r2SCAN on HSE06 geometries gives a substitutional Pd impurity in diamond (carbon) (charge +1, spin 1/2, about C3v symmetry, nucleus: Pd with 12 C at 1.85 to 2.56 Å, part of the defect, 1.86 Å from the atom with the most spin) (remark: transition-metal guests' couplings missed their lab check; the orbital term is left out, and may be large) an axial ¹⁰⁵Pd hyperfine coupling b (A∥ = a + 2b) of -47.2 MHz.